Relaxed structures from a DFT study of these cases:
- an O vacancy with added H near the interface of Al2O3 on Ge(001)
- an O vacancy near the interface of Al2O3 on Ge(001)

They can include metastable forms and reference structures, such as a clean host or a free molecule. Learned potentials proposed many of the starting structures, and made any amorphous part.

A periodic cell (Al52Ge96H5O89, charge +1), relaxed in r2SCAN:
242
Lattice="11.3521 0 0 0 11.3521 0 0.9681 0.4424 29.8057" pbc="T T T"
O 8.534 8.741 0.082
Ge 4.99 10.617 0.371
Ge 2.039 1.956 0.512
Ge 4.385 4.232 0.49
Ge 7.474 1.442 0.658
Ge 10.556 4.92 0.674
Ge 1.05 6.561 0.79
Ge 7.446 7.466 0.842
Ge 9.874 9.722 0.871
Ge 3.341 0.35 1.88
Ge 5.97 2.957 1.906
Ge 0.254 3.073 1.855
Ge 3.051 5.767 1.934
Ge 5.793 8.843 1.922
Ge 8.835 5.883 2.088
Ge 0.233 8.495 2.066
Ge 8.75 0.088 2.166
Ge 1.727 10.175 3.182
Ge 10.241 1.615 3.332
Ge 7.306 4.46 3.34
Ge 4.426 7.314 3.279
Ge 1.704 4.348 3.419
Ge 4.605 1.646 3.476
Ge 7.283 10.052 3.497
Ge 10.155 7.278 3.6
Ge 0.326 0.209 4.716
Ge 8.765 3.038 4.745
Ge 5.894 5.925 4.728
Ge 3.051 8.747 4.72
Ge 0.278 5.799 4.845
Ge 5.946 0.189 4.882
Ge 3.113 3.005 4.86
Ge 8.731 8.715 4.93
Ge 1.675 1.591 6.232
Ge 7.372 1.643 6.224
Ge 10.163 4.43 6.216
Ge 4.502 4.508 6.184
Ge 1.659 7.32 6.182
Ge 7.29 7.282 6.247
Ge 4.465 10.13 6.2
Ge 10.209 10.203 6.18
Ge 3.08 0.192 7.646
Ge 8.796 0.247 7.636
Ge 11.584 3.031 7.626
Ge 5.913 3.085 7.599
Ge 3.082 5.911 7.609
Ge 8.747 5.877 7.622
Ge 5.881 8.737 7.629
Ge 11.594 8.761 7.59
Ge 4.487 1.66 9.022
Ge 1.653 4.477 9.021
Ge 7.321 4.483 9.018
Ge 4.467 7.332 9.029
Ge 10.169 7.348 8.993
Ge 1.651 10.15 9.039
Ge 7.329 10.176 9.01
Ge 10.174 1.664 9.071
Ge 5.921 0.269 10.434
Ge 11.621 0.259 10.45
Ge 8.711 3.092 10.45
Ge 5.908 5.935 10.418
Ge 11.598 5.952 10.411
Ge 8.738 8.756 10.431
Ge 3.054 3.063 10.479
Ge 3.041 8.718 10.452
Ge 4.486 4.55 11.813
Ge 10.151 4.55 11.775
Ge 7.319 7.322 11.849
Ge 4.501 10.135 11.777
Ge 10.173 10.212 11.791
Ge 7.298 1.705 11.883
Ge 1.651 7.319 11.909
Ge 1.634 1.635 11.954
Ge 8.807 0.312 13.214
Ge 11.524 8.787 13.238
Ge 5.854 3.188 13.285
Ge 11.465 3.166 13.259
Ge 3.131 5.94 13.344
Ge 8.745 5.913 13.274
Ge 5.864 8.753 13.258
Ge 3.142 11.487 13.287
Ge 7.283 10.304 14.513
Ge 4.457 1.694 14.636
Ge 9.999 1.834 14.737
Ge 1.642 4.506 14.676
Ge 10.069 7.458 14.665
Ge 1.522 10.181 14.719
Ge 7.402 4.475 14.775
Ge 4.416 7.486 14.793
Ge 0.57 0.827 15.814
Ge 2.457 2.47 15.832
Ge 6.26 0.663 15.858
Ge 11.512 6.002 15.921
Ge 6.27 6.344 16.003
Ge 8.535 8.892 16.004
Ge 7.876 2.529 16.425
O 7.372 7.637 16.675
H 10.719 5.17 16.941
Ge 1.831 8.922 16.862
O 1.017 7.192 17.115
H 5.677 11.486 17.141
H 11.697 0.571 17.301
O 3.443 8.551 17.402
O 9.078 9.749 17.413
O 6.436 3.221 17.507
O 2.736 2.552 17.551
O 6.053 6.022 17.796
O 8.726 2.253 18.068
O 1.068 9.83 18.116
O 6.111 9.38 18.285
Al 5.8 4.468 18.593
Al 6.662 7.636 18.585
Al 4.423 8.93 18.743
Al 1.791 3.218 18.795
O 1.979 5.047 18.773
Al 1.019 6.526 18.799
Al 7.116 2.257 19.049
O 11.398 3.125 19.037
O 5.936 1.033 19.081
Al 8.84 9.454 19.11
O 10.708 6.058 19.381
O 8.245 7.75 19.355
Al 6.1 10.765 19.497
Al 9.914 2.117 19.574
O 5.125 7.621 19.676
O 4.558 4.61 19.776
Al 0.716 9.357 19.751
O 4.306 10.302 19.84
O 6.875 3.851 19.899
O 1.521 7.773 19.924
O 10.348 9.006 19.903
O 7.794 10.494 20.062
Al 11.114 4.509 20.227
O 10.524 0.665 20.361
O 8.154 1.712 20.404
O 2.555 3.03 20.37
Al 2.91 4.871 20.403
Al 9.819 7.317 20.401
O 9.772 3.596 20.816
O 1.465 10.542 20.877
O 1.125 5.054 21.183
Al 3.214 10.446 21.211
Al 5.754 4.298 21.256
O 3.229 6.356 21.326
Al 4.679 7.416 21.416
Al 8.136 11.542 21.552
Al 11.632 0.384 21.66
Al 8.408 2.957 21.675
O 5.81 6.003 21.7
O 11.123 7.315 21.749
Al 1.496 6.756 21.758
O 8.787 6.844 21.822
Al 2.795 2.317 21.964
O 3.581 8.911 22.049
O 3.559 0.613 22.089
O 4.628 3.236 22.126
O 6.25 8.386 22.195
O 6.418 11.408 22.17
O 1.029 1.813 22.368
O 7.299 4.057 22.445
Al 7.137 6.883 22.368
O 8.837 1.509 22.632
O 8.506 10.148 22.729
Al 5.018 0.52 23.13
Al 10.057 7.018 23.096
Al 6.754 9.757 23.209
O 11.265 10.834 23.174
O 1.642 6.791 23.49
O 2.631 3.184 23.561
Al 3.839 8.969 23.817
Al 4.351 3.388 23.882
O 5.103 10.275 23.937
O 7.469 6.35 24.017
Al 9.776 10.158 23.998
Al 0.939 2.623 24.086
Al 7.17 4.487 24.184
O 10.41 5.696 24.235
O 10.011 8.365 24.224
Al 8.914 1.738 24.345
O 4.898 1.762 24.368
O 4.459 7.488 24.388
O 10.336 2.812 24.454
O 5.365 4.699 24.582
Al 0.834 5.891 24.65
Al 1.055 10.851 24.57
O 7.431 2.668 24.653
O 2.59 9.953 24.663
O 7.15 9.022 24.909
O 9.052 11.468 25.044
O 1.346 1.164 25.087
O 0.915 4.204 25.173
Al 9.991 4.336 25.41
Al 7.703 7.386 25.435
Al 4.951 6.27 25.472
O 11.247 9.991 25.608
O 8.208 4.636 25.736
Al 10.772 8.178 25.966
Al 5.225 1.405 26.11
O 12.075 6.906 26.114
O 6.618 11.655 26.239
Al 6.456 9.9 26.336
Al 7.358 3.165 26.403
Al 3.271 10.097 26.38
O 3.761 0.521 26.488
O 6.378 6.82 26.509
O 9.104 7.556 26.467
O 2.806 3.045 26.66
O 3.805 5.824 26.739
Al 2.165 1.385 26.782
Al 8.436 11.599 26.786
O 5.705 2.912 26.883
O 8.56 2.066 26.976
Al 0.955 3.792 26.956
O 2.798 8.449 26.957
O 4.904 9.544 27.009
O 10.501 3.993 27.064
Al 2.177 6.777 27.26
O 1.734 10.909 27.251
O 7.958 9.887 27.376
O 11.987 2.119 27.51
Al 11.311 10.501 27.451
Al 3.493 4.298 27.626
O 10.035 11.674 27.616
O 10.778 8.829 27.692
Al 10.196 2.216 27.791
O 1.807 5.034 27.884
Al 9.042 8.6 27.982
Al 6.423 6.783 28.311
Al 3.914 8.567 28.442
H 5.501 10.607 28.816
O 6.255 5.146 28.892
O 8.027 7.412 28.931
O 2.654 1.315 28.992
O 2.565 7.291 28.964
Al 2.173 10.993 29.016
H 10.931 5.116 29.105
O 5.274 7.745 29.108
O 11.807 10.767 29.324
O 3.965 3.746 29.379
O 9.658 2.587 29.45
O 3.327 9.864 29.485
O 7.309 0.778 29.634

A periodic cell (Al52Ge96H5O89, net moment 1 μB), relaxed in HSE06:
242
Lattice="11.3521 0 0 0 11.3521 0 0.9681 0.4424 29.8057" pbc="T T T"
O 8.537 8.741 0.075
Ge 4.987 10.605 0.415
Ge 2.034 1.96 0.527
Ge 4.373 4.237 0.502
Ge 7.46 1.443 0.666
Ge 10.566 4.922 0.711
Ge 1.054 6.57 0.801
Ge 7.454 7.474 0.839
Ge 9.871 9.724 0.866
Ge 3.333 0.349 1.897
Ge 5.963 2.96 1.911
Ge 0.267 3.075 1.888
Ge 3.052 5.773 1.945
Ge 5.812 8.84 1.954
Ge 8.832 5.891 2.102
Ge 0.227 8.502 2.069
Ge 8.755 0.094 2.163
Ge 1.726 10.172 3.2
Ge 4.435 7.31 3.301
Ge 10.246 1.612 3.351
Ge 1.715 4.354 3.442
Ge 7.306 4.459 3.352
Ge 4.608 1.646 3.492
Ge 7.301 10.056 3.517
Ge 10.16 7.28 3.614
Ge 0.33 0.205 4.732
Ge 5.9 5.92 4.744
Ge 3.057 8.744 4.732
Ge 8.767 3.034 4.753
Ge 5.955 0.189 4.891
Ge 3.123 3.004 4.876
Ge 0.284 5.802 4.855
Ge 8.74 8.715 4.946
Ge 1.682 1.588 6.249
Ge 7.376 1.642 6.244
Ge 10.168 4.428 6.227
Ge 4.511 4.504 6.206
Ge 1.667 7.318 6.203
Ge 4.475 10.127 6.212
Ge 10.218 10.199 6.201
Ge 7.298 7.279 6.265
Ge 8.805 0.241 7.648
Ge 11.589 3.027 7.634
Ge 5.921 3.08 7.616
Ge 3.09 5.904 7.624
Ge 8.756 5.87 7.631
Ge 5.888 8.735 7.64
Ge 0.25 8.755 7.604
Ge 3.093 0.187 7.654
Ge 4.491 1.657 9.044
Ge 1.657 4.471 9.04
Ge 7.324 4.485 9.04
Ge 4.475 7.329 9.046
Ge 10.174 7.34 9.01
Ge 7.337 10.171 9.028
Ge 10.179 1.662 9.087
Ge 1.658 10.15 9.053
Ge 5.939 0.27 10.446
Ge 5.914 5.933 10.428
Ge 11.607 5.944 10.425
Ge 8.746 8.738 10.439
Ge 11.63 0.255 10.455
Ge 3.047 3.043 10.495
Ge 8.72 3.088 10.456
Ge 3.046 8.717 10.456
Ge 4.485 4.541 11.821
Ge 10.158 4.54 11.795
Ge 4.508 10.138 11.783
Ge 10.177 10.203 11.794
Ge 7.317 1.703 11.905
Ge 1.655 7.321 11.921
Ge 7.326 7.314 11.876
Ge 1.627 1.626 11.986
Ge 8.841 0.307 13.216
Ge 5.888 8.767 13.245
Ge 11.531 8.783 13.243
Ge 11.458 3.146 13.28
Ge 5.86 3.184 13.283
Ge 3.124 5.926 13.332
Ge 8.747 5.89 13.286
Ge 3.15 11.471 13.296
Ge 7.298 10.315 14.511
Ge 4.462 1.691 14.633
Ge 1.639 4.501 14.675
Ge 10.065 7.454 14.666
Ge 1.526 10.181 14.73
Ge 9.99 1.824 14.787
Ge 7.388 4.469 14.807
Ge 4.428 7.483 14.772
Ge 6.3 0.705 15.842
Ge 0.587 0.817 15.809
Ge 2.458 2.464 15.825
Ge 11.519 6.004 15.925
Ge 6.258 6.332 16.009
Ge 8.524 8.878 16.004
Ge 7.945 2.544 16.377
O 7.359 7.631 16.679
Ge 1.834 8.914 16.864
H 10.729 5.174 16.951
O 1.025 7.188 17.121
H 5.757 11.525 17.143
H 11.743 0.571 17.304
O 3.444 8.546 17.405
O 9.075 9.723 17.414
O 2.719 2.565 17.544
O 6.447 3.227 17.525
O 6.051 6.019 17.808
O 8.742 2.271 18.049
O 1.073 9.81 18.125
O 6.111 9.38 18.285
Al 5.816 4.462 18.605
Al 6.662 7.634 18.574
Al 4.427 8.932 18.736
Al 1.789 3.224 18.795
O 1.981 5.053 18.773
Al 1.01 6.524 18.801
Al 7.119 2.252 19.005
O 11.4 3.129 19.04
O 5.941 1.027 19.081
Al 8.832 9.443 19.107
O 10.698 6.058 19.378
O 8.238 7.744 19.358
Al 6.102 10.762 19.491
Al 9.911 2.12 19.562
O 5.126 7.63 19.676
O 4.567 4.611 19.784
Al 0.707 9.35 19.753
O 4.307 10.299 19.838
O 6.877 3.826 19.93
O 1.5 7.763 19.937
O 10.338 9.001 19.906
O 7.791 10.485 20.061
Al 11.104 4.508 20.216
O 10.541 0.682 20.359
O 8.162 1.698 20.364
O 2.557 3.039 20.37
Al 2.909 4.877 20.392
Al 9.808 7.314 20.401
O 9.751 3.605 20.791
O 1.465 10.535 20.877
O 1.116 5.052 21.168
Al 3.215 10.445 21.205
Al 5.738 4.305 21.261
O 3.219 6.361 21.317
Al 4.67 7.422 21.408
Al 8.123 11.553 21.537
Al 8.356 2.978 21.611
Al 11.642 0.39 21.653
O 5.794 6.01 21.704
Al 1.479 6.747 21.744
O 11.104 7.3 21.746
O 8.772 6.855 21.827
Al 2.799 2.326 21.963
O 3.558 0.616 22.078
O 4.619 3.24 22.131
O 3.582 8.917 22.053
O 6.241 8.386 22.202
O 6.408 11.404 22.158
O 1.039 1.814 22.368
O 7.284 4.076 22.441
Al 7.124 6.884 22.372
O 8.793 1.542 22.599
O 8.5 10.166 22.723
Al 5.014 0.522 23.118
Al 10.044 7.021 23.096
Al 6.75 9.764 23.2
O 11.27 10.845 23.17
O 1.62 6.777 23.474
O 2.631 3.184 23.564
Al 3.844 8.977 23.82
Al 4.348 3.386 23.884
O 5.103 10.282 23.929
O 7.455 6.354 24.02
Al 9.777 10.169 23.98
Al 0.938 2.625 24.081
Al 7.157 4.493 24.178
O 10.396 5.703 24.238
O 10.008 8.376 24.213
Al 8.905 1.754 24.311
O 4.892 1.758 24.36
O 10.333 2.815 24.432
O 4.44 7.493 24.404
O 7.422 2.675 24.629
O 5.351 4.703 24.585
Al 0.816 5.897 24.647
Al 1.055 10.86 24.572
O 2.592 9.965 24.663
O 7.138 9.025 24.901
O 9.054 11.484 25.011
O 1.343 1.173 25.085
O 0.902 4.21 25.163
Al 9.981 4.329 25.394
Al 7.684 7.392 25.435
Al 4.935 6.272 25.482
O 11.243 9.997 25.597
O 8.201 4.63 25.721
Al 10.755 8.188 25.954
Al 5.224 1.401 26.102
O 12.066 6.925 26.101
O 6.617 11.654 26.214
Al 6.446 9.905 26.325
Al 7.357 3.155 26.377
Al 3.264 10.112 26.382
O 3.75 0.538 26.492
O 6.365 6.822 26.511
O 9.088 7.565 26.456
O 2.785 3.063 26.68
O 3.786 5.832 26.748
Al 8.438 11.6 26.749
Al 2.152 1.399 26.785
O 8.563 2.062 26.936
O 5.718 2.895 26.869
Al 0.934 3.8 26.947
O 10.484 3.994 27.048
O 2.785 8.464 26.96
O 4.893 9.559 26.992
O 1.722 10.925 27.242
Al 2.158 6.797 27.261
O 7.953 9.896 27.354
Al 11.302 10.506 27.443
O 11.969 2.128 27.499
Al 3.444 4.325 27.65
O 10.026 11.676 27.593
O 10.759 8.838 27.673
Al 10.18 2.216 27.779
O 1.771 5.057 27.872
Al 9.027 8.61 27.973
Al 6.407 6.793 28.315
Al 3.893 8.577 28.441
O 6.242 5.167 28.912
O 8.011 7.433 28.931
H 5.503 10.57 28.868
O 2.618 1.329 29.011
O 2.548 7.299 28.965
Al 2.156 11.006 29.009
H 10.945 5.105 29.142
O 5.256 7.759 29.093
O 11.793 10.759 29.308
O 9.618 2.578 29.425
O 3.942 3.762 29.389
O 3.309 9.88 29.468
O 7.283 0.779 29.675

A periodic cell (Al52Ge96H5O89, charge -1), relaxed in HSE06:
242
Lattice="11.3521 0 0 0 11.3521 0 0.9681 0.4424 29.8057" pbc="T T T"
O 8.541 8.749 0.075
Ge 5.008 10.595 0.432
Ge 2.05 1.964 0.528
Ge 4.384 4.236 0.495
Ge 7.477 1.437 0.678
Ge 10.586 4.911 0.725
Ge 1.069 6.566 0.803
Ge 7.468 7.475 0.84
Ge 9.881 9.726 0.866
Ge 3.35 0.345 1.897
Ge 5.978 2.956 1.911
Ge 0.292 3.067 1.902
Ge 3.072 5.768 1.944
Ge 5.835 8.834 1.974
Ge 8.849 5.886 2.103
Ge 0.243 8.501 2.066
Ge 8.774 0.088 2.176
Ge 1.753 10.158 3.205
Ge 4.465 7.291 3.31
Ge 10.277 1.594 3.361
Ge 1.748 4.344 3.448
Ge 7.332 4.445 3.356
Ge 4.635 1.632 3.495
Ge 7.333 10.041 3.533
Ge 10.187 7.269 3.616
Ge 0.362 0.187 4.743
Ge 3.087 8.726 4.736
Ge 8.8 3.016 4.758
Ge 5.93 5.901 4.757
Ge 5.985 0.175 4.898
Ge 3.155 2.991 4.884
Ge 0.315 5.79 4.859
Ge 8.772 8.696 4.959
Ge 10.209 4.404 6.231
Ge 4.549 4.48 6.222
Ge 1.706 7.296 6.21
Ge 4.514 10.101 6.217
Ge 10.256 10.175 6.213
Ge 1.722 1.567 6.258
Ge 7.415 1.621 6.252
Ge 7.335 7.254 6.278
Ge 0.281 3.005 7.647
Ge 5.965 3.052 7.628
Ge 8.8 5.839 7.636
Ge 3.128 5.882 7.639
Ge 0.294 8.73 7.613
Ge 3.138 0.162 7.658
Ge 8.844 0.215 7.659
Ge 5.926 8.709 7.655
Ge 7.368 4.458 9.05
Ge 10.227 7.304 9.01
Ge 7.384 10.139 9.044
Ge 4.542 1.619 9.053
Ge 10.224 1.634 9.098
Ge 1.706 4.442 9.062
Ge 4.517 7.3 9.066
Ge 1.708 10.124 9.058
Ge 5.964 5.899 10.441
Ge 11.658 5.922 10.444
Ge 8.793 8.683 10.436
Ge 5.984 0.231 10.468
Ge 11.686 0.226 10.463
Ge 3.114 3.009 10.506
Ge 8.766 3.058 10.467
Ge 3.088 8.694 10.474
Ge 4.539 4.503 11.842
Ge 10.194 4.522 11.806
Ge 4.573 10.085 11.813
Ge 10.243 10.139 11.776
Ge 7.367 1.671 11.923
Ge 1.727 7.273 11.948
Ge 7.377 7.283 11.89
Ge 1.699 1.588 11.995
Ge 8.889 0.224 13.184
Ge 11.551 3.149 13.253
Ge 5.923 3.155 13.316
Ge 8.753 5.826 13.315
Ge 5.911 8.661 13.273
Ge 11.581 8.733 13.256
Ge 3.218 11.427 13.327
Ge 3.267 5.943 13.356
Ge 7.326 10.265 14.486
Ge 1.727 4.506 14.65
Ge 4.527 1.661 14.668
Ge 10.123 1.733 14.683
Ge 10.083 7.411 14.662
Ge 1.567 10.149 14.748
Ge 7.395 4.443 14.906
Ge 4.324 7.625 14.895
Ge 6.432 0.726 15.813
Ge 0.671 0.798 15.808
Ge 2.514 2.468 15.829
Ge 11.552 5.965 15.906
Ge 6.203 6.336 16.002
Ge 8.532 8.838 16.005
Ge 8.238 2.447 16.184
O 7.368 7.604 16.686
H 10.774 5.104 16.919
Ge 1.783 8.905 16.886
O 0.983 7.177 17.124
H 6.023 0.258 17.188
H 11.746 0.599 17.295
O 9.059 9.708 17.415
O 3.335 8.502 17.538
O 2.707 2.575 17.557
O 6.295 3.245 17.558
O 6.018 6.034 17.831
O 8.746 2.289 17.954
O 0.971 9.805 18.118
O 6.063 9.364 18.269
Al 5.771 4.473 18.628
Al 6.642 7.625 18.559
Al 1.769 3.239 18.794
O 1.96 5.068 18.782
Al 0.978 6.535 18.803
Al 4.399 8.912 18.773
Al 7.057 2.25 18.863
O 11.382 3.135 19.034
O 5.898 1.008 19.067
Al 8.804 9.438 19.103
O 10.665 6.071 19.374
O 8.211 7.743 19.361
Al 9.877 2.125 19.527
Al 6.066 10.749 19.472
O 5.123 7.632 19.714
O 4.547 4.642 19.834
Al 0.661 9.358 19.755
O 10.295 9.013 19.937
O 4.284 10.294 19.854
O 6.861 3.787 19.999
O 1.445 7.77 19.957
O 7.748 10.47 20.051
O 8.146 1.681 20.226
Al 11.06 4.514 20.201
O 10.523 0.7 20.346
O 2.533 3.057 20.374
Al 2.872 4.895 20.4
Al 9.767 7.318 20.404
O 9.676 3.63 20.722
O 1.439 10.545 20.871
O 1.068 5.056 21.17
Al 3.187 10.457 21.207
Al 5.683 4.331 21.292
O 3.169 6.38 21.324
Al 8.188 3.054 21.422
Al 4.626 7.435 21.426
Al 8.077 11.594 21.479
Al 11.622 0.408 21.635
Al 1.428 6.755 21.742
O 5.73 6.03 21.763
O 8.722 6.865 21.831
O 11.053 7.296 21.757
Al 2.773 2.345 21.966
O 3.52 0.63 22.082
O 4.579 3.241 22.15
O 3.551 8.933 22.065
O 6.367 11.424 22.133
O 6.213 8.409 22.218
O 1.012 1.83 22.363
O 7.231 4.115 22.449
Al 7.079 6.902 22.387
O 8.662 1.637 22.5
O 8.473 10.221 22.703
Al 4.986 0.549 23.107
Al 9.989 7.033 23.101
Al 6.73 9.802 23.182
O 11.245 10.869 23.158
O 1.584 6.789 23.473
O 2.591 3.205 23.57
Al 3.831 9.005 23.823
Al 4.308 3.405 23.9
O 5.084 10.314 23.93
O 7.429 6.377 24.034
Al 9.745 10.202 23.961
Al 0.897 2.641 24.068
Al 8.852 1.796 24.205
Al 7.129 4.508 24.181
O 9.966 8.405 24.205
O 10.357 5.728 24.251
O 4.859 1.776 24.361
O 10.297 2.829 24.398
O 4.415 7.521 24.417
O 7.39 2.691 24.641
O 5.32 4.721 24.594
Al 12.13 5.916 24.646
Al 1.03 10.88 24.559
O 2.57 9.987 24.662
O 7.124 9.059 24.894
O 9.027 11.547 24.968
O 1.313 1.192 25.078
O 0.856 4.225 25.159
Al 9.955 4.333 25.384
Al 7.662 7.427 25.433
Al 4.919 6.295 25.484
O 11.218 10.017 25.584
O 8.178 4.641 25.723
Al 10.729 8.212 25.943
Al 5.2 1.423 26.097
O 12.043 6.946 26.1
O 6.596 11.682 26.204
Al 6.429 9.935 26.318
Al 7.332 3.17 26.385
Al 3.245 10.13 26.379
O 3.73 0.557 26.49
O 6.348 6.849 26.513
O 9.067 7.592 26.455
O 2.767 3.081 26.659
Al 8.422 11.643 26.719
Al 2.131 1.418 26.77
O 3.773 5.849 26.751
O 5.684 2.921 26.867
Al 0.912 3.815 26.941
O 8.512 2.087 27.004
O 10.458 3.995 27.04
O 2.769 8.481 26.957
O 4.878 9.58 26.986
O 1.704 10.943 27.234
Al 2.142 6.812 27.256
O 7.944 9.932 27.339
Al 11.286 10.526 27.429
O 11.959 2.147 27.502
Al 3.434 4.333 27.638
O 10.019 11.702 27.552
O 10.742 8.862 27.662
Al 10.162 2.23 27.782
O 1.756 5.069 27.861
Al 9.01 8.641 27.967
Al 6.4 6.812 28.316
Al 3.88 8.592 28.434
O 6.255 5.183 28.912
O 8.002 7.459 28.928
H 5.521 10.55 28.888
O 2.611 1.344 29.011
O 2.539 7.309 28.961
Al 2.141 11.025 29.001
O 5.242 7.773 29.088
H 10.968 5.089 29.157
O 11.778 10.778 29.298
O 9.65 2.566 29.45
O 3.944 3.772 29.377
O 3.293 9.897 29.455
O 7.301 0.768 29.689
